1. tetragonal WSi$_2$, -2.4% biaxial strain parallel to (001): PBE density of states within about 0.2 eV of the Fermi energy 0.109 states/eV per atom, E$_{strained}$ − E$_{unstrained}$ 26.33 meV atom⁻¹, direction-averaged in-plane stress σ$_{ip}$ (positive for tension) -13.29 GPa